Computed values

At the HSE06 hybrid DFT level, a neutral iodine self-interstitial (Iᵢ) in AlInI₄ (space group P2₁/m) (24-site supercell) shows a computed widest DOS gap near the Fermi level EF of 1.882 eV, a computed energy gap between occupied and unoccupied states of 0.758 eV, a M_tot per cell of 1 μ_B and a largest single-site spin moment (m_max) of 0.314 μ_B. At the rev-vdW-DF2 level, a free-standing 2D crystal of ScSbS₃ (space group P2₁/m) (2L) shows a cleavage energy Ecl of 0.28 J/m2.